Calculated properties

1. Si(100)-(2×1), with one H on each dimer atom, etch step (*Si)2(*SiH)SiH + CF3(g) → (*Si)2(*SiH)Si• + CHF3(g) (CF3• taking H), 1.18 nm² cell: r2SCAN+rVV10 (remark: so low a frequency is only rough) TS imag. freq. (lower limit) 178 cm-1
2. amorphous Ga-Zn oxide (Ga:Zn = 1:1), 36 Ga atoms, defect-free, quenched sample 6: r2SCAN (remark: not checked against measurements; a learned potential made the glass) atom-to-atom spread (1σ) of the initial-state Ga 1s shift 0.26 eV, minimum initial-state Ga 1s binding energy shift relative to the mean -0.44 eV, largest positive deviation of the initial-state Ga 1s core-electron binding energy (CEBE) from its mean over the atoms 0.69 eV
3. (110) face of bare tungsten, ordered monolayer of the carboxylic acid C7H5F9O2 (R-COOH → RCOO* + ½ H2, R = 1H,1H,2H,2H-perfluorohexyl): optB88-vdW on rev-vdW-DF2 geometries (remark: this kind of calculation missed its lab check; at one density or more, a carboxylate has bent over, and binds through its carbon too) coverage Γ of lowest E per molecule (tested at 2.36, 2.83 and 3.54) 2.36 molecules/nm²
4. V_O–H pair near the orthorhombic HfO2(100)/amorphous SiO2 heterointerface, d = 0.3 Å from interface 1, in the o-HfO2 region: r2SCAN (remark: one site in one model; includes a wider rearrangement of the stack; the same calculation in HSE06 missed its lab check) ε(+1/-1) above the valence band of orthorhombic-phase HfO2 3.37 eV
5. Al(CH3)Cl adsorbed on Al-terminated Ni2Al3(10-11): rev-vdW-DF2 ΔΦ upon adsorption (1 adsorbate per 1.21 nm²) 0.24 eV, highest-frequency harmonic mode of the adsorbate 3014 cm-1
6. Rh thermal ALD on Rh(100) from the precursor [Rh(acac)(CO)2] with consecutive O2 and H2 pulses, doses: 10 Pa for 2 s then 100 Pa for 10 s then 100 Pa for 10 s, with 5 s purges, acac: acetylacetonate: a mean-field microkinetic model on RPBE//rev-vdW-DF2 (worse than guessing on published processes) (remark: this model missed its lab check; the model has no sink for the precursor's carbon, so any that stays limits growth; saturation is unsure, as dense layers rebuild the surface; etching; that may be false, as this functional puts deposition too far uphill; the outcome rests on a by-product's vapour pressure, which is very unsure; etching may be this functional's error) net growth per cycle (GPC) of Rh at 400 °C -0.72 atoms/nm²
7. low-cristobalite SiO2(101) carrying 4.9 single (Q³) SiOH groups per 100 Å², reaction O-H* + SnMe(NMe2)3 → O-SnMe(NMe2)2* + HNMe2 (first ligand exchange), A_cell = 1.63 nm²: HSE06-D3(BJ)//r2SCAN+rVV10 calculated E_LUMO − E_HOMO of the thin slab before the step (surface states counted) 7.75 eV, slab HOMO energy vs. vacuum before reaction -9.20 eV, lowest unoccupied eigenvalue of the slab prior to the step (E_vac = 0) -1.44 eV, calculated thin-slab Eg at the TS including surface states 4.58 eV, calculated post-reaction bandgap of the thin slab with surface states included and any volatile product desorbed 4.97 eV, highest occupied level of the slab relative to the vacuum level after the reaction and removal of any gaseous product -5.91 eV
8. beta-gallia [C2/m], complex of a substitutional Be impurity at the Ga site and an interstitial H atom, charge +1, spin 1/2, on the Ga site with 4 O at a mean 1.84 Å, about C1 symmetry, nucleus: Ga with 4 O at 1.82 to 1.87 Å, 3.36 Å from the atom with the most spin: DD-PBE0 on HSE06 geometries (remark: the isotropic part lacks core polarization) A_iso(⁶⁹Ga) -25.3 MHz, dipolar hyperfine coupling T(⁶⁹Ga) (A∥ = A_iso + 2T) 0.44 MHz
9. N2H4(ads) → NH2NH(ads) + H(ads) on Ru(0001) at a CH2CHCH2 precoverage of 2.9 nm⁻², slab cell with a surface area of 1.02 nm²: r2SCAN+rVV10//rev-vdW-DF2 (remark: the same calculation in rev-vdW-DF2 missed its lab check on clean surfaces' barriers) activation energy (Ea) relative to the adsorbed reactant state 0.77 eV, reverse activation barrier from the separately adsorbed products 1.74 eV, transition-state energy relative to that on the clean surface, both referenced to the gas phase 0.46 eV
10. Si-site Ti near the boundary between SiO2 and polar-face 4H-SiC, interface 2: SiO2 on C-face 4H-SiC(000-1), depth in SiC: 1.3 Å, nearest neighbors of site: 4 C: HSE06 (remark: one site in one model; one charge is only metastable; includes a wider rearrangement of the stack) (+2/+1) charge transition level above the VBM of 4H-SiC -1.08 eV, energy of the 4H-SiC CBM above the +2/+1 transition level 4.21 eV, trap energy ET − EV for the +2/+1 transition, with respect to the a-SiO2 valence band 1.29 eV, CTL (+2/+1) depth below the a-SiO2 CBM 6.18 eV
11. MoO2F2 on the (110) surface of molybdenum precovered with 14.3 zinc atoms per nm², slab cell with a surface area of 1.12 nm²: RPBE//rev-vdW-DF2 (remark: the same calculation in rev-vdW-DF2 missed its lab check on clean surfaces; it may split as it lands) weakening of adsorption relative to the clean surface (positive if weaker) 2.55 eV
12. reaction Al(acac)(CH3)* → Al(acac)* + CH3* on Al/Cu-terminated θ-CuAl2(101), acac: acetylacetonate: optB88-vdW//rev-vdW-DF2 (remark: this method puts whole depositions too far uphill) ΔE_rxn (species adsorbed separately) 0.87 eV
13. Zn–Se oxidation by Br2(aq) in ZnSe modeled as the Zn(OH)(H2O)2-SeH cluster, 1 M etchant, +3 explicit H2O, multi-step oxidation: r2SCAN-D4/SMD//B3LYP-D4 (remark: this method missed its lab check; in ωB97M-V/SMD it lies below a neighboring minimum, so is no barrier from that side; includes the metal's uptake of water; the metal may hold too few waters) Gibbs energy of the second transition state relative to the separated reactants (Zn-Se breaks and Br-Br breaks, 25 °C) -60.0 kJ/mol
14. the gas-phase dissociative ionization e⁻ + CoBr(CO)3 → CoBr(CO)2 + CO⁺ + 2 e⁻: CCSD(T)//ωB97X-D3(BJ) (remark: not checked against measurements; some of this molecule's thresholds have a large triples correction; a ground state's spin is unsure) thermochemical onset at 0 K 15.07 eV
15. freestanding ZrO2 membrane with (111) faces and 6 cation layers, derived from the polar oIII polymorph (Pca2_1), polar axis c, with 1 × (OH⁻ added on the positive face and H⁺ added on the negative face), doped with 1 Ge for Zr per 46 Å² cell, dopants in the outermost cation layer at the polarization's positive face: r2SCAN+rVV10 (remark: this method missed its lab check) energy change on moving Ge from the film's middle to the site, negative if favorable -0.646 eV per Ge
16. monoclinic P21/c Hf0.5Zr0.5O2 with 6.25% cation-site Na doping and 4.69% of O sites vacant for charge compensation, unstressed, disorder represented by a single Hf15Zr15Na2O61 quasirandom cell: r2SCAN+rVV10 effective coordination number around O 3.4, mean bond length of oxygen atoms 2.129 angstrom
17. diamond-cubic germanium [Fd-3m], substitutional Pd, most favourable atomic arrangement for each defect charge: HSE06 (remark: the spin is unsure) (0/+1) donor level above the valence band 0.07 eV, d(ET − EV)/dp, +1/0 level -9 meV/GPa, pressure coefficient of EC − ε(+1/0) 59 meV/GPa
18. Co diffusion along the Σ13 (431)[-111] symmetric tilt grain boundary in fcc Cu: RPBE (remark: the same calculation in r2SCAN missed its lab check; may depend on the cell's width) Em of the Co interstitial/interstitialcy along [-111] 1.25 eV, Em of the Co interstitial/interstitialcy along [2-57] 1.25 eV
19. theta-aluminium oxide, substitutional Mg impurity at the Al site, charge +1, spin 1, on the Al site with 6 O at a mean 1.93 Å, about Cs symmetry, nucleus: O with 2 Al at 1.73 Å and 1 Mg at 1.94 Å, 2.82 Å from the atom with the most spin: HSE06 ¹⁷O hyperfine coupling (Axx + Ayy + Azz)/3 -4.20 MHz, ¹⁷O anisotropic HFCC A_aniso (A∥ = A_iso + 2A_aniso) -3.41 MHz, ¹⁷O quadrupole coupling constant 3.07 MHz, η_EFG 0.18, net unpaired spin inside the atomic Voronoi polyhedron 0.051 electrons, integrated s spin density inside the atomic PAW sphere 0.001 electrons
20. tetragonal (P42/nmc) Hf0.5Zr0.5O2 with Lu on 6.25% of the cation sites and compensating vacancies on 1.56% of the O sites, clamped to the polar phase's (001) plane at -2% biaxial strain, in its own lowest orientation, one quasi-random Hf15Zr15Lu2O63 cell: r2SCAN (remark: the same calculation in r2SCAN+rVV10 missed its lab check) total energy relative to the ferroelectric orthorhombic (Pca2_1) film 21.4 meV per formula unit
21. CH3CH(CH3)NH2* → CH3CH(CH3)NH* + H* step on the (001) face of Al/Cu-terminated η2-CuAl, indexed with b < c < a: harmonic transition-state theory on rev-vdW-DF2 (remark: this method missed its lab check on barriers) lg(k_fwd/s⁻¹) at 200 °C 4.2, lg(k_fwd/s⁻¹) at 300 °C 5.7, lg(k_fwd/s⁻¹) at 400 °C 6.8, common logarithm of the rate constant of the back reaction in s⁻¹ per site, at 300 °C and unit coverages 2.6, log10 of the reactive sticking probability at 300 °C -0.1
22. amorphous In-Ga-Zn-O (In:Ga:Zn = 2:3:1), O atom (neighbours Ga at 1.86 Å (which has 4 O), Ga at 2.06 Å (6 O), In at 2.20 Å (5 O), In at 2.23 Å (5 O)), sample 4, generated by quenching, no defect introduced, smeared by 1 eV, energy axis anchored to the peak position measured for ZnO: r2SCAN with half a core hole (remark: such values missed their lab check; a learned potential made the glass) leading-edge position of the O K-edge XAS at σ_abs = 0.25 Mb 532.24 eV, O K-edge XAS intensity-weighted average energy (IWAE, 528–548 eV) 538.89 eV, O K-edge XANES peak energy (peak 1 of 3) 533.8 eV, O K-edge XAS peak position (peak 2 of 3) 537.5 eV, hν at O K-edge XAS peak 3 of 3 539.6 eV
23. A-type lanthanum(III) oxide, substitutional Sn impurity at the La site, total magnetic moment 0 μB for q = +1 and 1 μB for q = 0, metastable configuration at q = +1: r2SCAN + one-dimensional multiphonon theory with HSE06 coupling (remark: one charge is never the lowest (negative U); other routes probably dominate; such values missed their lab check badly, and real capture can be far faster) σn(T = 300 K) for direct multiphonon capture of an electron at a defect of charge +1 5.4e-18 cm²
24. platinum dialuminide (PtAl2) [Fm-3m], CaF2 prototype, tensile axis ∥ [100], constant hydrostatic P = 8 GPa, other σij relaxed, σ = ε = 0 under pressure alone: r2SCAN (remark: past the first instability in r2SCAN) min. phonon freq. (10% tensile strain, small-supercell q-points, excl. Γ acoustic modes, imaginary if < 0) 0.13 THz, min. phonon freq. (12.5% tensile strain, small-supercell q-points, excl. Γ acoustic modes, imaginary if < 0) -1.45 THz, min. phonon freq. (20% tensile strain, small-supercell q-points, excl. Γ acoustic modes, imaginary if < 0) -2.48 THz, min. phonon freq. (32.5% tensile strain, small-supercell q-points, excl. Γ acoustic modes, imaginary if < 0) -2.60 THz, min. phonon freq. (50% tensile strain, small-supercell q-points, excl. Γ acoustic modes, imaginary if < 0) -6.09 THz
25. monoclinic HfO2 [P21/c], Ta on Hf's site next to interstitial N, in its lowest form at each charge: DD-r2SCAN (remark: the pair may not be bound; the supercell may bias an open shell's anisotropy; not checked against measurements) dE_f/dε_∥ ((001) biaxial strain, tension positive, charge state +3, EF = E_VBM) -23 meV/%, dE_f/dε (uniaxial stress ∥ [100], tensile ε > 0, q = +3, EF = E_VBM) 82 meV/%
26. N vacancy close to the SiO2/GaN interface for the two polar orientations of GaN, 3.2 Å inside GaN from its N-polar (000-1) interface with SiO2 (interface 2), bonded to 4 Ga: HISS (remark: one site in one model; a metastable level in HSE06; the same calculation in HSE06 missed its lab check) defect transition level (+1/0) above EV of GaN 3.52 eV, defect transition level (0/-1) above EV of GaN 3.39 eV
27. gas-phase dissociation CrO2(OiPr)2⁻ → CrO(OiPr)2⁻ + O: ωB97M-V//ωB97X-D3(BJ) (remark: not checked against measurements; the double hybrid and the other functionals disagree) ΔE_diss(0 K) 5.09 eV
28. aqueous cleavage of the Si-O bond of Si(OH)-O at a corner of the cube Si8O12, whose other corners bear H (a cluster model of SiO2) by F⁻, associative pathway, 3 additional explicit waters, etchant concentration 1 mol/L: PBE0-D3(BJ)/SMD//B3LYP-D4 (remark: this method missed its lab check) Gibbs free energy of the reactant complex relative to the separated reactants at 25 °C 17.5 kJ/mol, relative Gibbs energy of TS1 (Si-F formation, 25 °C, separated reactants taken as zero) 51.6 kJ/mol, Gibbs free energy of the intermediate (adduct) relative to the separated reactants at 25 °C 31.0 kJ/mol
29. ferroelectric SBT, substitutional Fe impurity at the Bi site: HSE06 (remark: this charge state isn't settled) nearest-neighbor Fe-O distance (charge state -1) 2.07 angstrom, off-center displacement of Fe (charge state -1) 0.39 angstrom
30. amorphous In-Ga-Zn-O (In:Ga:Zn = 4:1:1), In atom (neighbours O at 2.08, 2.11, 2.11 and 2.24 Å; nearest metal Ga at 2.66 Å; 3.11 Å from the defect) at an O vacancy holding one H (charge 0; as H on metal; the missing O was bonded to 3 In; nearest metals In at 1.9 Å, In at 2.3 Å, In at 2.8 Å, In at 3.1 Å and Ga at 3.1 Å): r2SCAN (remark: not checked against measurements; a learned potential made the glass; the structure isn't a minimum in HSE06; this method's Ga and In couplings were 30 to 70% too small in two measured radicals; the isotropic part lacks core polarization; this form is never the stable one in HSE06) ¹¹⁵In hyperfine tensor average (Axx + Ayy + Azz)/3 2035 MHz, principal value of A(¹¹⁵In) with the smallest magnitude 1973 MHz, ¹¹⁵In hyperfine coupling tensor principal component (intermediate in magnitude) 1975 MHz, ¹¹⁵In hyperfine coupling tensor principal component (largest in magnitude) 2158 MHz
31. V on Ta's site in amorphous Ta39Al14N47, mean over sites: RPBE on r2SCAN geometries (remark: not checked against measurements; a learned potential made the glass; sites were chosen for an easy hop of the host's atom) defect-pair binding energy with a neighbouring V_Ta (positive: attractive, negative: repulsive) -0.31 eV, migration barrier into a neighboring Ta vacancy 0.82 eV, ΔQ relative to Ta self-diffusion (ΔEm − Eb, vacancy mechanism, Eb > 0 for attraction) -0.30 eV
32. amorphous In-Ga-Zn oxide (In:Ga:Zn = 1:3:2), In atom (bonded to 5 O; to 6 O without the defect; 2.15 Å from the defect) at an O vacancy (charge +2; the missing O was bonded to 1 In, 2 Ga and 1 Zn; nearest metals In at 2.1 Å, Zn at 2.3 Å, Ga at 2.4 Å, Ga at 2.4 Å and In at 2.8 Å): r2SCAN (remark: not checked against measurements; a learned potential made the glass; without the cell's charged background, about 0.2 eV higher per unit of positive charge; with the core hole its sign may differ) initial-state In 1s core-level binding energy shift relative to the In average in the defect-free film 0.17 eV, initial-state indium 1s core-electron binding energy minus that of the same atom without the defect 0.20 eV